Simulation summary

[MS-PBEl] Sr2Pd2Ag [P4/mbm], Pt substituting for Pd, 1 in 12: DOS near E_F (about ±0.4 eV) = 0.430 states/eV per atom
[r2SCAN+SOC] MgSnIn4Se8 [R3m], neutral Se vacancy (next to 3 In and 1 Sn), 28-atom cell (remark: doubtful: the average over energy may be far from the value at the Fermi level itself, and can even change the other way): DOS near E_F (about ±0.4 eV) = 0.091 states/eV per atom
[MS-PBEl] NbPd2Si2W [P2_1/m, #11], palladium-site platinum (site 1 of 2), 1 out of 8: DOS near E_F (about ±0.4 eV) = 0.478 states/eV per atom
[PBEsol] AgBa2LiPd2Zn2 [Pm, #6]: DOS near E_F (about ±0.4 eV) = 0.469 states/eV per atom, energy relative to the composition-weighted average of BaPdAgZn and BaPdLiZn in their R3m forms = -6.236 meV atom⁻¹
[r2SCAN] C4Si2Ti5W [P3m1, #156], silicon-site bismuth (next to 6 Ti), 1 out of 8: DOS near E_F (about ±0.4 eV) = 0.302 states/eV per atom
[PBEsol] A15 V3Pt [Pm-3n], Co substituting for Pt, 1 in 8: DOS near E_F (about ±0.4 eV) = 1.227 states/eV per atom
[revTPSS] Ga2Mg4N [I4_1/amd, #141], neutral native nitrogen interstitial, 28-atom simulation cell: DOS near E_F (about ±0.4 eV) = 0.200 states/eV per atom
[TM] As5PY6 [C2/m, #12], neutral missing arsenic atom (site 3 of 3), 36-atom simulation cell: DOS near E_F (about ±0.4 eV) = 0.205 states/eV per atom
[optB86b-vdW] AgCaCuY [F-43m, #216], neutral calcium-on-yttrium antisite defect, 32-atom simulation cell: DOS near E_F (about ±0.4 eV) = 0.711 states/eV per atom
[PBEsol] C4NbZr3 [Cmmm, #65]: DOS near E_F (about ±0.4 eV) = 0.250 states/eV per atom
[HSE06] Ge4Hf3Pd4Zr [Cm, #8]: DOS near E_F (about ±0.4 eV) = 0.203 states/eV per atom
[PBEsol] Si4CGe3 [Pmm2], Bi substituting for Si (site 8 of 8), 6.25% Bi: DOS near E_F (about ±0.4 eV) = 0.128 states/eV per atom